Computed values

Li3Hf3Ta2Co5Ge5 in R3m, temperature: 600, bands: hse06, doping: 21 | Boltzmann transport at a constant relaxation time (r²SCAN's bands fitted to HSE06's, with spin-orbit coupling) | n-type Seebeck coefficient S (CRTA, n = 10²¹ cm⁻³, T = 600 K) -175 μV K⁻¹ | m*_cond (n-type, n = 10²¹ cm⁻³, T = 600 K) 2.61 m0 | Fermi surface complexity factor at an electron concentration of 10²¹ cm⁻³ and 600 K 1.8 | n-type PF_max (600 K, τ = 10 fs) 32.8 μW/(cm K²) | maximum n-type power factor along the best axis at 600 K (τ = 10 fs) 46.9 μW/(cm K²) | n-type power factor anisotropy at 600 K (best-axis peak over worst-axis value at the same doping) 9.9
pyrite-type MgTe2 in No. 205, temperature: 600, bands: hse06, doping: 21 | Boltzmann transport at a constant relaxation time (r²SCAN's bands fitted to HSE06's, with spin-orbit coupling) | n-type Seebeck coefficient S (CRTA, n = 10²¹ cm⁻³, T = 600 K) -113 μV K⁻¹ | m*_cond (n-type, n = 10²¹ cm⁻³, T = 600 K) 1.47 m0 | Fermi surface complexity factor at an electron concentration of 10²¹ cm⁻³ and 600 K 1.7 | n-type PF_max (600 K, τ = 10 fs) 30.0 μW/(cm K²) | maximum n-type power factor along the best axis at 600 K (τ = 10 fs) 30.0 μW/(cm K²) | n-type power factor anisotropy at 600 K (best-axis peak over worst-axis value at the same doping) 1.0